Compound & System & Method & Remark & Mean energy of the minority-spin V d level in the conduction band (above the valence band edge) [eV] & Bottom of the minority-spin V d level in the conduction band (above the valence band edge) [eV] & Top of the minority-spin V d level in the conduction band (above the valence band edge) [eV] & Occupancy of the minority-spin V d level in the conduction band [%] & Share on V of the minority-spin V d level in the conduction band [%] \\
\hline
V-doped 2H-WS2 (P63/mmc, 12.5% of W sites substituted, 2.3×10²¹ cm⁻³) & bulk layered host at its undoped r2SCAN+rVV10 lattice constants, regularly spaced neutral dopants, without spin-orbit effects & TASK on r2SCAN+rVV10 geometries & not checked against measurements & 1.92 & 1.19 & 2.84 & 0.0 & 47 \\
V-doped 2H-MoSe2 (P63/mmc, 12.5% of Mo sites substituted, 2.0×10²¹ cm⁻³) & bulk layered host at its undoped r2SCAN+rVV10 lattice constants, regularly spaced neutral dopants, without spin-orbit effects & TASK on r2SCAN+rVV10 geometries & not checked against measurements & 2.19 & 1.75 & 2.55 & 0.0 & 39 \\